Simulation summary

When Ca1 Ni1 Sb2 in P4/nmm is calculated with PBEsol, the formation energy per atom is -0.58 eV/atom.